HISS run on interstitial H near the interface of Al2O3 on In-terminated InP(001), 0.3 Å into the InP from interface 2, the lower cation-terminated (001) face of InP against Al2O3, bonded to 1 O at charge +1, bonded to 1 O at charge -1 (remark: one site in one model; one charge is only metastable; includes a wider rearrangement of the stack; the H stays a proton, with its electrons on the stack's own atoms; not converged with the cell's size; the same calculation in HSE06 missed its lab check) finished: (0/-1) charge transition level above the VBM of InP = 1.93 eV